With Boltzmann equation in r²SCAN, we obtain for Cd$_{2}$OTe (space group I-42d) a r2SCAN BTE coherent share of κ$_{lat}$ at room temperature of 3.94 % and a mean relative spectral width of the phonon modes at room temperature from Boltzmann transport theory at the r²SCAN level of 2.04 %.